1. monoclinic ReW2MoTe8 (Pm): r²SCAN+rVV10 density of states within about 0.4 eV of the Fermi level 0.352 states/eV per atom